DFT results

GGA-PBEsol run on FeIrAl2 (Fm-3m), Zn substituting for Al, 6.25% Zn finished: net spin moment of the cell = 3.688 μB, largest spin moment on one atom = 0.632 μB
GGA-PBE run on Li2AlInW4O16 (C2) finished: density = 7.049 g/cm³, mean distance to the nearest neighbour = 1.883 Å, lattice constant a = 9.417 Å, lattice constant b = 11.57 Å, lattice constant c = 6.799 Å, β of the conventional cell = 133.2 °
GGA-PBE run on ScCu2AlO4 (P-3m1), neutral O vacancy (next to 3 Al and 1 Cu), 32-atom cell, from the pure elements finished: formation energy = 5.3 eV
GGA-PBEsol run on ordered Hf0.5Ti0.5N (P4/mmm), point defect v(Hf)^0, supercell of 32 atoms finished: density of states within about 0.4 eV of the Fermi level = 0.368 states/eV per atom
GGA-PBE run on Ba2LaNbO6 (C2/m), point defect Cl(O) (5-fold site), 16.7% Cl doping (remark: doubtful: the moment doesn't fit the electron count, so bands are partly filled on this k-mesh) finished: computed widest gap near the Fermi level = 2.974 eV, computed gap between filled and empty levels = 0.000 eV
r²SCAN run on ordered Sn0.5Ge0.5Te(010) slab (Cm), thickness t = 6.4 Å finished: ionization potential = 4.6 eV
HSE06@PBE run on zinc blende SnC(110) slab, H-passivated thin film, t = 7.2 Å finished: electron affinity = 2.2 eV
HSE06@PBE run on Sb2S3 (P-3m1), sheet, layer count 2 finished: ionization potential = 5.8 eV
HSE run on Bi2Sb2SeTe5, Sn substituting for Sb in a sheet, 1 in 4 (remark: doubtful) finished: work function = 5.1 eV
LAK run on MgSnI6, sheet finished: ionization potential = 6.7 eV
GGA-PBE run on CoCu2(0001) slab (P-3m1), thickness t = 19.0 Å finished: surface energy = 1.4 J/m²
r²SCAN run on Ge6SiC (P3m1), point defect Ga(Ge) (site 3 of 6), 1 in every 24 substituted finished: density of states within about 0.4 eV of the Fermi level = 0.103 states/eV per atom
GGA-PBEsol run on ordered Zr0.5Hf0.5N (P4/mmm) finished: density of states within about 0.2 eV of the Fermi level = 0.300 states/eV per atom, mean Fermi velocity = 10.43 10⁵ m/s
MACE-MPA-0 (machine-learned potential) run on Sr3LaSi8 (C222) finished: shear modulus (Hill average) = 32.90 GPa, Young's modulus (Hill average) = 84.17 GPa, highest zone-centre vibration of the computed cell = 375.2 cm⁻¹, energy of mixing from SrSi2 and LaSi2 in the I41/amd structure = 11.59 meV/atom
PET-OMat-S (machine-learned potential) run on ZnSiPAs(010) slab (Cc), thickness t = 11.6 Å finished: surface energy = 0.7 J/m²
WC run on NiAl3(010) slab (C2/m), thickness t = 6.9 Å (remark: doubtful: it includes the strain energy of another functional's geometry) finished: surface energy = 1.4 J/m²
DFT-LDA run on ordered Sc0.5Al0.5N(110) slab (P4/mmm), thickness t = 15.0 Å finished: ionization potential = 3.9 eV
r²SCAN run on delafossite CuInO2 (R-3m), point defect Cu(In)^0, 28-atom supercell, referenced to the pure elements finished: formation energy = 3.1 eV
GGA-PBEsol run on TaWSi4 (F222) finished: density of states within about 0.4 eV of the Fermi level = 0.382 states/eV per atom, highest zone-centre vibration of the computed cell = 440.4 cm⁻¹
r²SCAN run on CSi2 (P3m1), point defect O(i)^0, 24-atom host supercell, C-rich regime (remark: doubtful: it includes the strain energy of another functional's geometry) finished: formation energy = -3.9 eV
SevenNet-l3i5 (machine-learned potential) run on Ca2NbTiO6 (P4/mmm) finished: volume = 13 Å³ per atom
GGA-PBE run on Ta2NbCN2 (Amm2) finished: density of states within about 0.4 eV of the Fermi level = 0.237 states/eV per atom
GGA-PBEsol run on CdO(110) slab (F-43m), thickness t = 9.0 Å finished: surface energy = 0.8 J/m² [experiment: CdO (Fm-3m): mean surface energy 0.5 J/m² (rough surface enthalpy from heat of dissolution of powder, heat of solution calorimetry)]
GGA-PBEsol run on IrSbTe(100) slab (Pca2_1), thickness t = 6.4 Å finished: mean distance to the nearest neighbour = 2.584 Å, distance between the film's outermost nuclei = 4.746 Å, shortest distance between two atoms = 2.566 Å